DFT results

NiSe₂ (space group P-3m1), 2D sheet, 2L by LDA → electronic DOS in a window of about ±0.2 eV centered on the Fermi energy 0.485 states/eV per atom
Rh₃Ni₄, thin (001)-oriented layer, parent-cubic {100} orientation, with a thickness of about 12 Å by HISS → electronic DOS in a window of about ±0.2 eV centered on the Fermi energy 0.367 states/eV per atom, spin polarisation near the Fermi level -34.17 %, largest local magnetic moment (spin contribution) 1.234 Bohr magnetons
MgHfSn₂ (space group R-3m) by MS-PBEl → electronic DOS in a window of about ±0.2 eV centered on the Fermi energy 0.386 states/eV per atom, average v_F 7.886 10⁵ m/s
Zr₂CrZn (space group P4/mmm) by r2SCAN+SOC → electronic DOS in a window of about ±0.2 eV centered on the Fermi energy 1.065 states/eV per atom
Mg₂B (space group C2/m) by optB86b-vdW → electronic DOS in a window of about ±0.2 eV centered on the Fermi energy 0.315 states/eV per atom
Hf5NbFe4 (space group P4/mmm), (110) surface, 6.6 Å film by r2SCAN → electronic DOS in a window of about ±0.2 eV centered on the Fermi energy 0.890 states/eV per atom, spin polarisation near the Fermi level -28.55 %, largest local magnetic moment (spin contribution) 2.286 Bohr magnetons
TaTi₂Si₃ (space group P2/m), (100) facet, slab thickness = 5.6 Å by PBEsol → electronic DOS in a window of about ±0.2 eV centered on the Fermi energy 0.840 states/eV per atom
NiPS (space group Pca2₁), (110) facet, slab thickness = 7.7 Å by r2SCAN+rVV10 → electronic DOS in a window of about ±0.2 eV centered on the Fermi energy 0.420 states/eV per atom
Hf₂TaSn₂Se₁₀ (space group C2/m), 2D sheet, 2L by rVV10 (remark: doubtful: the cells may differ in a second way, such as a distortion that only some of them made, so their differences needn't come from the stated change) → electronic DOS in a window of about ±0.2 eV centered on the Fermi energy 0.141 states/eV per atom
Ti₃W₄ (space group R-3m) by HSE12s → electronic DOS in a window of about ±0.2 eV centered on the Fermi energy 0.662 states/eV per atom
Pt (space group I4/mmm), (110) facet, slab thickness = 7.1 Å by HSE06 → electronic DOS in a window of about ±0.2 eV centered on the Fermi energy 0.919 states/eV per atom
Sc₄C₂F (space group R-3m), (11-20) facet, slab thickness = 4.9 Å by r2SCAN → electronic DOS in a window of about ±0.2 eV centered on the Fermi energy 0.641 states/eV per atom